Computed values

With r²SCAN+rVV10 and r²SCAN, we obtain for RbSn2Br5 (space group I4/mcm) a total infrared intensity of 1232 km/mol and a highest polar longitudinal frequency of 188 cm-1.